First-principles data

According to r2SCAN, TiFeCo2Ir2Al2 (space group P-4m2) has a magnetic moment at the Ti site of -0.18 Bohr magnetons, a magnetic moment at the Fe site of 3.21 Bohr magnetons, a magnetic moment at the Co site of 1.52 Bohr magnetons and a magnetic moment at the Ir site of 0.24 Bohr magnetons.